DFT results

| formula | space group | case | method | substitution energy [eV] |
|---|---|---|---|---|
| tetragonal CoLaGe3 | I4mm | Sn_Ge (5-fold site), sublattice concentration 1/15 | DFT (PBEsol) | 0.6 |
| orthorhombic Al4Au3MgCa2 | C222 | In_Al (site 1 of 3), sublattice concentration 1/12 | HSE06 hybrid DFT | 0.4 |